First-principles data

P-doped amorphous SiO2 (PSG) with eight Si atoms for every P atom (simulation cell Si32P4O74), reaction P-O + NH3 → P-NH2 + H-O of one molecule with one P-O bond, single representative site, bond length 1.57 Å, bond angle 134° at the leaving O, nearest neighbors 4 O for the attacked P and 1 P and 1 Si for the leaving O by r2SCAN+rVV10 (remark: this method missed its lab check on reaction energies; the glass is a bond-switching model; other bonds change too) → energy of reaction from the separated gas molecule and glass, negative when energetically favored 0.19 eV
an adlayer of AlF on W(110), 1.14 nm² cell by RPBE//rev-vdW-DF2 (remark: not checked against measurements; lies above a mixture of thinner and denser layers in rev-vdW-DF2) → E_ads per adsorbate at 3.5 nm⁻² (average, negative = bound) -2.64 eV, E_ads per adsorbate at 5.3 nm⁻² (average, negative = bound) -2.58 eV
Ga-terminated GaAs(001)/Al2O3 heterostructure, Al atom (bonded to 5 O at 1.75 to 1.96 Å; 5.5 Å into the amorphous Al2O3 from the interface) in a stack by HSE06 ΔSCF (remark: atoms' shifts narrowly missed their lab check; one small model of the interface; the frozen core made Al's shifts 12% off in test molecules) → Al 2p binding energy shift relative to the average inside the amorphous Al2O3 -0.50 eV
bare TiN(100) surface, reaction C5H7O2* + H2 → Hacac + H* at a full inhibitor layer of acetylacetone (enol) (bound by Hacac → C5H7O2* + ½ H2; 3.4 per nm²), 1.78 nm² supercell, gas pressure 10 Pa by transition-state theory on r2SCAN+rVV10 (remark: this method missed its lab check on layers' densities and losses) → log10 of the net rate per site in s⁻¹ at 150 °C, ignoring competing reactions -17.7, log10 of the net rate per site in s⁻¹ at 250 °C, ignoring competing reactions -12.6, log10 of the net rate per site in s⁻¹ at 350 °C, ignoring competing reactions -9.1, log10 of the net rate per site in s⁻¹ at 450 °C, ignoring competing reactions -6.7